| compound | space group | case | theory | remark | result |
|---|---|---|---|---|---|
| wurtz-kesterite SnZnLi<sub>2</sub>Se<sub>4</sub> | - | free holes | HSE06+SOC | - | max. power factor/τ (T = 300 K) 6.5 ×10¹⁰ W/(m K² s); max. power factor/τ (T = 600 K) 17 ×10¹⁰ W/(m K² s); max. power factor/τ (T = 900 K) 24 ×10¹⁰ W/(m K² s) |
| chalcopyrite zinc germanium arsenide | - | free holes | r2SCAN+SOC | The undoped crystal's own electrons and holes change the coefficient by 10 μV/K or more up to 10¹⁹ per cm³ at 900 K, and the second set's often at heavier doping and lower temperature too. Those values hang on the gap, and on giving electrons and holes the same relaxation time. r2SCAN usually makes a gap too narrow. HSE06 gives these bands a gap of 0.96 eV | (S²σ/τ)_max at T = 300 K subject to abs(S) ≥ 100 μV/K 6.3 ×10¹⁰ W/(m K² s); (S²σ/τ)_max at T = 600 K subject to abs(S) ≥ 100 μV/K 29 ×10¹⁰ W/(m K² s) |
| dolomite-type SrSnB<sub>2</sub>O<sub>6</sub> | - | free holes | HSE06+SOC | - | max. power factor/τ (T = 300 K) 19 ×10¹⁰ W/(m K² s); max. power factor/τ (T = 600 K) 28 ×10¹⁰ W/(m K² s); max. power factor/τ (T = 900 K) 31 ×10¹⁰ W/(m K² s) |
| ZnCdSeS | P3m1, trigonal | conduction-band electrons | r2SCAN+SOC | - | max. power factor/τ (T = 300 K) 1.5 ×10¹⁰ W/(m K² s); max. power factor/τ (T = 600 K) 4.1 ×10¹⁰ W/(m K² s); max. power factor/τ (T = 900 K) 7.4 ×10¹⁰ W/(m K² s) |
| AuBaSe<sub>3</sub> | P2<sub>1</sub>/m, monoclinic | free holes | r2SCAN+SOC | The undoped crystal's own electrons and holes change the coefficient by 10 μV/K or more up to 10²¹ per cm³ at 300 K, up to 10²¹ at 600 K and up to 10²¹ at 900 K, and the second set's often at heavier doping and lower temperature too. Those values, of which some even have their sign reversed, hang on the overlap, and on giving electrons and holes the same relaxation time. r2SCAN can close a real gap. HSE06 gives these bands no gap | max. power factor/τ (T = 300 K) 0.028 ×10¹⁰ W/(m K² s); max. power factor/τ (T = 600 K) 0.023 ×10¹⁰ W/(m K² s); max. power factor/τ (T = 900 K) 0.016 ×10¹⁰ W/(m K² s) |
| cobalt diarsenide | Pnnm, orthorhombic | free holes | HSE06+SOC | - | max. power factor/τ (T = 300 K) 0.012 ×10¹⁰ W/(m K² s); max. power factor/τ (T = 600 K) 0.0016 ×10¹⁰ W/(m K² s) |
| Pd<sub>3</sub>NiZrHf<sub>2</sub>As<sub>4</sub> | Pm, monoclinic | free holes | HSE06+SOC | - | max. power factor/τ (T = 300 K) 3.9 ×10¹⁰ W/(m K² s); max. power factor/τ (T = 600 K) 6.1 ×10¹⁰ W/(m K² s); max. power factor/τ (T = 900 K) 5.9 ×10¹⁰ W/(m K² s) |
| GaPO3S | P1 | electrons | HSE06+SOC | - | max. power factor/τ (T = 300 K) 2.9 ×10¹⁰ W/(m K² s); max. power factor/τ (T = 600 K) 7.9 ×10¹⁰ W/(m K² s); max. power factor/τ (T = 900 K) 14 ×10¹⁰ W/(m K² s) |